Relaxed structures from a DFT study of the Ga vacancy at the perfect basal screw dislocation in GaN (P63mc)

They can include metastable forms and reference structures, such as a clean host or a free molecule. Learned potentials proposed many of the starting structures, and made any amorphous part.

The defect in the perfect supercell (Ga287N288, charge -3), relaxed in r2SCAN:
575
Lattice="16.5425 -15.5511 0 16.5425 15.5511 0 0 0 12.7345" pbc="T T T"
N 18.382 -13.373 0
Ga 14.718 -12.972 0
N 14.695 -11.003 0
N 20.258 -10.987 0
Ga 18.381 -10.469 0
Ga 12.867 -10.375 0
N 12.856 -8.415 0
N 18.381 -8.448 0
N 23.903 -8.416 0
Ga 9.181 -7.776 0
Ga 14.7 -7.786 0
Ga 20.211 -7.809 0
N 9.183 -5.824 0
N 14.698 -5.825 0
N 20.219 -5.837 0
N 25.739 -5.825 0
Ga 7.339 -5.176 0
Ga 12.861 -5.19 0
Ga 18.38 -5.206 0
Ga 23.901 -5.191 0
N 7.345 -3.23 0
N 12.864 -3.235 0
N 18.38 -3.244 0
N 23.896 -3.235 0
N 29.403 -3.234 0
Ga 9.174 -2.589 0
Ga 14.702 -2.605 0
Ga 20.218 -2.608 0
Ga 25.738 -2.596 0
Ga 3.658 -2.531 0
N 3.869 -0.698 0
N 20.217 -0.651 0
N 9.197 -0.639 0
N 14.706 -0.649 0
N 25.724 -0.642 0
N 31.229 -0.642 0
Ga 7.33 -0.011 0
Ga 12.866 -0.008 0
Ga 18.38 -0.014 0
Ga 23.893 -0.008 0
Ga 29.421 -0.002 0
N 12.871 1.946 0
N 18.38 1.939 0
N 23.888 1.945 0
N 7.36 1.952 0
N 29.398 1.956 0
Ga 3.643 2.545 0
Ga 9.186 2.584 0
Ga 14.706 2.583 0
Ga 20.217 2.581 0
Ga 25.73 2.587 0
N 9.201 4.542 0
N 14.709 4.533 0
N 20.217 4.53 0
N 25.725 4.541 0
Ga 7.354 5.174 0
Ga 12.871 5.178 0
Ga 18.38 5.175 0
Ga 23.89 5.179 0
N 12.87 7.127 0
N 18.38 7.118 0
N 23.888 7.128 0
Ga 9.196 7.771 0
Ga 14.71 7.771 0
Ga 20.215 7.774 0
N 14.706 9.71 0
N 20.218 9.71 0
Ga 12.879 10.371 0
Ga 18.381 10.386 0
N 18.381 12.303 0
Ga 14.72 12.965 0
N 15.607 -13.594 1.596
Ga 17.478 -13.006 1.562
N 11.937 -11.005 1.592
N 17.441 -10.987 1.622
Ga 15.624 -10.379 1.596
Ga 21.142 -10.378 1.587
N 10.1 -8.416 1.592
N 15.612 -8.411 1.593
N 21.147 -8.411 1.597
Ga 11.94 -7.781 1.592
Ga 17.465 -7.809 1.584
Ga 22.979 -7.784 1.592
N 6.431 -5.833 1.591
N 11.94 -5.825 1.592
N 17.46 -5.837 1.591
N 22.982 -5.825 1.592
Ga 10.1 -5.184 1.591
Ga 15.623 -5.201 1.591
Ga 21.139 -5.201 1.589
Ga 26.662 -5.185 1.592
N 4.595 -3.254 1.602
N 10.106 -3.232 1.591
N 15.623 -3.241 1.592
N 21.139 -3.241 1.591
N 26.651 -3.233 1.593
Ga 6.407 -2.572 1.589
Ga 11.94 -2.597 1.591
Ga 17.461 -2.608 1.591
Ga 22.977 -2.602 1.592
Ga 28.499 -2.589 1.592
N 17.461 -0.652 1.591
N 6.471 -0.632 1.619
N 11.952 -0.643 1.592
N 22.971 -0.647 1.592
N 28.476 -0.638 1.592
Ga 4.563 -0.011 1.559
Ga 10.105 -0.005 1.591
Ga 15.623 -0.012 1.591
Ga 21.136 -0.012 1.592
Ga 26.651 -0.003 1.591
Ga 32.213 -0.012 1.579
N 15.625 1.941 1.592
N 21.134 1.941 1.592
N 4.61 1.957 1.6
N 10.117 1.951 1.592
N 26.642 1.952 1.592
Ga 6.426 2.58 1.592
Ga 11.949 2.586 1.591
Ga 17.462 2.581 1.592
Ga 22.973 2.584 1.592
Ga 28.491 2.587 1.591
N 6.449 4.545 1.596
N 11.955 4.539 1.592
N 17.463 4.529 1.592
N 22.971 4.535 1.592
Ga 10.114 5.179 1.591
Ga 15.626 5.177 1.592
Ga 21.134 5.177 1.591
Ga 26.647 5.18 1.591
N 10.117 7.134 1.592
N 15.626 7.122 1.593
N 21.134 7.122 1.592
Ga 11.955 7.775 1.591
Ga 17.464 7.774 1.591
Ga 22.969 7.774 1.591
N 11.953 9.724 1.592
N 17.463 9.71 1.592
Ga 15.631 10.373 1.589
Ga 21.128 10.372 1.591
N 15.614 12.297 1.587
Ga 17.472 13.022 1.577
N 0.829 -0.694 1.739
Ga 1.825 -0.011 3.132
N 18.384 -13.593 3.193
Ga 14.708 -12.972 3.177
N 14.69 -11.006 3.189
N 20.223 -11.001 3.185
Ga 12.862 -10.375 3.185
Ga 18.376 -10.379 3.182
N 12.857 -8.416 3.185
N 18.384 -8.41 3.189
N 23.905 -8.415 3.185
Ga 9.182 -7.776 3.183
Ga 14.701 -7.785 3.183
Ga 20.221 -7.787 3.184
N 9.184 -5.825 3.184
N 14.699 -5.826 3.185
N 20.221 -5.826 3.185
N 25.739 -5.825 3.184
Ga 7.341 -5.178 3.181
Ga 12.861 -5.19 3.183
Ga 18.379 -5.202 3.181
Ga 23.901 -5.19 3.183
N 7.352 -3.232 3.183
N 12.864 -3.236 3.183
N 18.38 -3.242 3.183
N 23.896 -3.235 3.184
N 29.41 -3.232 3.184
Ga 3.669 -2.585 3.174
Ga 9.181 -2.591 3.183
Ga 14.702 -2.603 3.182
Ga 20.218 -2.607 3.183
Ga 25.738 -2.595 3.184
N 20.216 -0.651 3.183
N 3.687 -0.64 3.192
N 9.21 -0.64 3.192
N 14.707 -0.648 3.183
N 25.725 -0.642 3.184
N 31.206 -0.631 3.196
Ga 7.36 0.001 3.188
Ga 12.867 -0.007 3.183
Ga 18.38 -0.013 3.183
Ga 23.893 -0.007 3.183
Ga 29.403 0 3.188
N 12.872 1.946 3.184
N 18.38 1.939 3.184
N 23.888 1.946 3.184
N 7.367 1.959 3.189
N 29.393 1.958 3.187
Ga 3.67 2.579 3.171
Ga 9.193 2.59 3.185
Ga 14.707 2.584 3.183
Ga 20.217 2.582 3.183
Ga 25.73 2.588 3.184
N 9.203 4.546 3.186
N 14.709 4.534 3.184
N 20.217 4.532 3.184
N 25.724 4.542 3.184
Ga 7.358 5.177 3.183
Ga 12.872 5.181 3.183
Ga 18.38 5.177 3.184
Ga 23.889 5.18 3.184
N 12.872 7.131 3.184
N 18.379 7.121 3.185
N 23.888 7.13 3.184
Ga 9.197 7.772 3.184
Ga 14.711 7.776 3.184
Ga 20.216 7.772 3.184
N 14.709 9.719 3.186
N 20.219 9.709 3.186
Ga 12.879 10.374 3.183
Ga 18.381 10.374 3.18
N 18.389 12.298 3.187
Ga 14.723 12.98 3.168
N 15.62 -13.597 4.775
Ga 17.468 -12.971 4.767
N 11.935 -11.005 4.778
N 17.458 -11.004 4.781
Ga 15.623 -10.381 4.774
Ga 21.137 -10.377 4.772
N 10.1 -8.416 4.776
N 15.619 -8.417 4.776
N 21.145 -8.414 4.777
Ga 11.941 -7.781 4.776
Ga 17.461 -7.788 4.775
Ga 22.98 -7.783 4.775
N 6.43 -5.827 4.776
N 11.941 -5.826 4.776
N 17.458 -5.827 4.776
N 22.98 -5.825 4.776
Ga 10.101 -5.185 4.775
Ga 15.62 -5.195 4.776
Ga 21.14 -5.194 4.775
Ga 26.661 -5.184 4.775
N 4.598 -3.233 4.779
N 10.11 -3.233 4.776
N 15.622 -3.238 4.775
N 21.138 -3.238 4.776
N 26.653 -3.233 4.776
Ga 6.426 -2.587 4.773
Ga 11.944 -2.597 4.775
Ga 17.461 -2.606 4.774
Ga 22.977 -2.6 4.775
Ga 28.5 -2.588 4.774
N 17.462 -0.651 4.775
N 0.931 -0.628 4.799
N 6.444 -0.636 4.78
N 11.957 -0.644 4.777
N 22.97 -0.646 4.775
N 28.471 -0.638 4.782
Ga 4.59 -0.001 4.765
Ga 10.116 -0.002 4.778
Ga 15.624 -0.011 4.774
Ga 21.135 -0.011 4.775
Ga 26.647 -0.003 4.778
Ga 32.181 -0.011 4.76
N 15.626 1.942 4.775
N 21.133 1.942 4.775
N 4.603 1.959 4.776
N 10.121 1.953 4.777
N 26.64 1.952 4.777
Ga 6.432 2.588 4.774
Ga 11.952 2.588 4.776
Ga 17.462 2.582 4.775
Ga 22.972 2.585 4.775
Ga 28.488 2.588 4.776
N 6.442 4.548 4.777
N 11.957 4.541 4.776
N 17.463 4.532 4.776
N 22.97 4.536 4.776
Ga 10.117 5.182 4.776
Ga 15.627 5.18 4.776
Ga 21.134 5.178 4.776
Ga 26.645 5.181 4.776
N 10.119 7.136 4.776
N 15.626 7.127 4.776
N 21.134 7.125 4.777
Ga 11.957 7.777 4.775
Ga 17.464 7.777 4.775
Ga 22.968 7.777 4.775
N 11.954 9.727 4.776
N 17.463 9.718 4.777
Ga 15.632 10.38 4.772
Ga 21.129 10.374 4.773
N 15.627 12.323 4.772
Ga 17.475 12.983 4.76
N 18.385 -13.586 6.367
Ga 14.711 -12.972 6.367
N 14.696 -11.008 6.367
N 20.224 -11.002 6.367
Ga 12.864 -10.375 6.367
Ga 18.379 -10.38 6.367
N 12.859 -8.416 6.367
N 18.382 -8.415 6.367
N 23.904 -8.414 6.367
Ga 9.182 -7.776 6.367
Ga 14.702 -7.786 6.367
Ga 20.22 -7.787 6.367
N 9.185 -5.825 6.367
N 14.699 -5.827 6.367
N 20.22 -5.827 6.367
N 25.739 -5.824 6.367
Ga 7.343 -5.18 6.367
Ga 12.861 -5.191 6.367
Ga 18.38 -5.196 6.367
Ga 23.9 -5.19 6.367
N 7.354 -3.231 6.367
N 12.866 -3.236 6.367
N 18.38 -3.239 6.367
N 23.895 -3.235 6.367
N 29.413 -3.229 6.367
Ga 3.672 -2.583 6.367
Ga 9.185 -2.592 6.367
Ga 14.703 -2.602 6.367
Ga 20.219 -2.604 6.367
Ga 25.737 -2.595 6.367
N 3.69 -0.634 6.367
N 9.2 -0.639 6.367
N 14.71 -0.647 6.367
N 20.216 -0.649 6.367
N 25.719 -0.642 6.367
N 31.244 -0.633 6.367
Ga 1.841 0.004 6.367
Ga 7.351 0 6.367
Ga 12.872 -0.006 6.367
Ga 18.379 -0.012 6.367
Ga 23.889 -0.006 6.367
Ga 29.416 -0.004 6.367
N 12.874 1.947 6.367
N 18.38 1.94 6.367
N 23.886 1.947 6.367
N 7.362 1.957 6.367
N 29.401 1.954 6.367
Ga 3.677 2.586 6.367
Ga 9.193 2.59 6.367
Ga 14.708 2.585 6.367
Ga 20.217 2.582 6.367
Ga 25.727 2.589 6.367
N 9.2 4.546 6.367
N 14.71 4.536 6.367
N 20.216 4.532 6.367
N 25.722 4.543 6.367
Ga 7.355 5.179 6.367
Ga 12.874 5.183 6.367
Ga 18.38 5.179 6.367
Ga 23.888 5.181 6.367
N 12.874 7.134 6.367
N 18.38 7.125 6.367
N 23.888 7.132 6.367
Ga 9.198 7.773 6.367
Ga 14.713 7.781 6.367
Ga 20.215 7.777 6.367
N 14.711 9.728 6.367
N 20.217 9.721 6.367
Ga 12.878 10.374 6.367
Ga 18.378 10.38 6.367
N 18.38 12.32 6.367
Ga 14.721 12.971 6.367
N 0.931 -0.628 7.936
N 15.62 -13.597 7.959
Ga 17.468 -12.971 7.967
N 11.935 -11.005 7.957
N 17.458 -11.004 7.954
Ga 15.623 -10.381 7.961
Ga 21.137 -10.377 7.963
N 10.1 -8.416 7.959
N 15.619 -8.417 7.959
N 21.145 -8.414 7.957
Ga 11.941 -7.781 7.959
Ga 17.461 -7.788 7.96
Ga 22.98 -7.783 7.959
N 6.43 -5.827 7.959
N 11.941 -5.826 7.959
N 17.458 -5.827 7.958
N 22.98 -5.825 7.959
Ga 10.101 -5.185 7.96
Ga 15.62 -5.195 7.959
Ga 21.14 -5.194 7.959
Ga 26.661 -5.184 7.959
N 4.598 -3.233 7.956
N 10.11 -3.233 7.959
N 15.622 -3.238 7.959
N 21.138 -3.238 7.959
N 26.653 -3.233 7.958
Ga 6.426 -2.587 7.961
Ga 11.944 -2.597 7.959
Ga 17.461 -2.606 7.96
Ga 22.977 -2.6 7.959
Ga 28.5 -2.588 7.961
N 17.462 -0.651 7.959
N 6.444 -0.636 7.954
N 11.957 -0.644 7.957
N 22.97 -0.646 7.96
N 28.471 -0.638 7.952
Ga 4.59 -0.001 7.969
Ga 10.116 -0.002 7.956
Ga 15.625 -0.011 7.96
Ga 21.135 -0.011 7.96
Ga 26.647 -0.003 7.956
Ga 32.181 -0.011 7.974
N 15.626 1.942 7.959
N 21.133 1.942 7.959
N 4.603 1.959 7.958
N 10.121 1.953 7.957
N 26.64 1.952 7.957
Ga 6.432 2.588 7.96
Ga 11.952 2.588 7.958
Ga 17.462 2.582 7.959
Ga 22.972 2.585 7.959
Ga 28.488 2.588 7.958
N 6.442 4.548 7.958
N 11.957 4.541 7.958
N 17.463 4.532 7.959
N 22.97 4.536 7.959
Ga 10.117 5.182 7.958
Ga 15.627 5.18 7.959
Ga 21.134 5.178 7.959
Ga 26.645 5.181 7.959
N 10.119 7.136 7.958
N 15.626 7.127 7.958
N 21.134 7.125 7.957
Ga 11.957 7.777 7.959
Ga 17.464 7.777 7.959
Ga 22.968 7.777 7.96
N 11.954 9.727 7.959
N 17.463 9.718 7.958
Ga 15.632 10.38 7.963
Ga 21.129 10.374 7.962
N 15.627 12.323 7.963
Ga 17.475 12.983 7.975
N 18.384 -13.593 9.541
N 14.69 -11.006 9.546
N 20.223 -11.002 9.549
Ga 12.863 -10.375 9.55
N 18.384 -8.41 9.545
N 23.905 -8.415 9.55
N 14.699 -5.826 9.55
N 20.221 -5.826 9.55
N 3.687 -0.64 9.543
N 9.21 -0.64 9.542
N 31.206 -0.631 9.539
Ga 7.36 0.001 9.546
Ga 29.403 0 9.547
N 7.367 1.959 9.545
N 29.393 1.958 9.548
Ga 9.193 2.59 9.55
N 9.203 4.546 9.549
N 14.709 9.719 9.549
N 20.219 9.709 9.548
N 18.389 12.298 9.547
Ga 14.708 -12.972 9.558
Ga 18.376 -10.379 9.553
N 12.857 -8.416 9.55
Ga 9.182 -7.776 9.551
Ga 14.701 -7.785 9.552
Ga 20.221 -7.787 9.551
N 9.184 -5.825 9.551
N 25.739 -5.825 9.55
Ga 7.341 -5.178 9.554
Ga 12.861 -5.19 9.551
Ga 18.379 -5.202 9.554
Ga 23.901 -5.19 9.551
N 7.352 -3.232 9.551
N 12.864 -3.236 9.551
N 18.38 -3.242 9.551
N 23.896 -3.235 9.55
N 29.41 -3.232 9.55
Ga 3.669 -2.585 9.56
Ga 9.181 -2.591 9.551
Ga 14.702 -2.603 9.552
Ga 20.218 -2.607 9.552
Ga 25.738 -2.595 9.551
N 20.216 -0.651 9.551
N 14.707 -0.648 9.551
N 25.725 -0.642 9.55
Ga 1.825 -0.012 9.603
Ga 12.867 -0.007 9.551
Ga 18.38 -0.013 9.552
Ga 23.893 -0.007 9.551
N 12.872 1.946 9.55
N 18.38 1.939 9.551
N 23.888 1.946 9.55
Ga 3.67 2.579 9.563
Ga 14.707 2.584 9.551
Ga 20.217 2.582 9.551
Ga 25.73 2.588 9.551
N 14.709 4.534 9.55
N 20.217 4.532 9.55
N 25.724 4.542 9.551
Ga 7.358 5.177 9.551
Ga 12.872 5.181 9.551
Ga 18.38 5.177 9.551
Ga 23.889 5.18 9.551
N 12.872 7.131 9.551
N 18.379 7.121 9.55
N 23.888 7.13 9.55
Ga 9.197 7.772 9.551
Ga 14.711 7.776 9.551
Ga 20.216 7.772 9.551
Ga 12.879 10.374 9.552
Ga 18.381 10.374 9.555
Ga 14.723 12.98 9.566
N 0.83 -0.694 10.996
N 15.607 -13.594 11.139
N 11.937 -11.005 11.143
N 17.441 -10.987 11.112
Ga 15.624 -10.379 11.139
Ga 21.142 -10.378 11.147
N 10.1 -8.416 11.143
N 15.612 -8.411 11.142
N 21.147 -8.411 11.137
Ga 11.94 -7.781 11.143
Ga 22.979 -7.784 11.143
N 6.431 -5.833 11.143
N 11.94 -5.825 11.142
N 17.46 -5.837 11.143
N 22.982 -5.825 11.143
Ga 10.1 -5.184 11.143
Ga 15.623 -5.201 11.143
Ga 21.139 -5.201 11.145
Ga 26.662 -5.185 11.143
N 4.595 -3.254 11.133
N 10.106 -3.232 11.143
N 15.623 -3.241 11.143
N 21.139 -3.241 11.143
N 26.651 -3.233 11.142
Ga 6.407 -2.572 11.145
Ga 11.94 -2.597 11.143
Ga 17.461 -2.608 11.143
Ga 22.977 -2.602 11.143
Ga 28.499 -2.589 11.143
N 17.461 -0.652 11.143
N 6.471 -0.632 11.115
N 11.952 -0.643 11.142
N 22.971 -0.647 11.143
N 28.476 -0.638 11.143
Ga 10.105 -0.005 11.143
Ga 15.623 -0.012 11.143
Ga 21.136 -0.012 11.143
Ga 26.652 -0.003 11.143
N 15.625 1.941 11.143
N 21.134 1.941 11.142
N 4.61 1.957 11.134
N 10.117 1.951 11.142
N 26.642 1.952 11.143
Ga 6.426 2.58 11.142
Ga 11.949 2.586 11.143
Ga 17.462 2.581 11.143
Ga 22.973 2.584 11.143
Ga 28.491 2.587 11.144
N 6.449 4.545 11.138
N 11.955 4.539 11.142
N 17.463 4.529 11.142
N 22.971 4.535 11.143
Ga 10.114 5.179 11.143
Ga 15.626 5.177 11.142
Ga 21.134 5.177 11.143
Ga 26.647 5.18 11.143
N 10.117 7.134 11.143
N 15.626 7.122 11.142
N 21.134 7.122 11.143
Ga 11.955 7.775 11.143
Ga 17.464 7.774 11.144
Ga 22.969 7.774 11.143
N 11.953 9.724 11.142
N 17.463 9.71 11.143
Ga 15.631 10.373 11.146
Ga 21.128 10.372 11.143
N 15.614 12.297 11.148
Ga 17.478 -13.006 11.173
Ga 17.465 -7.809 11.151
Ga 4.563 -0.011 11.175
Ga 32.213 -0.012 11.155
Ga 17.472 13.022 11.158
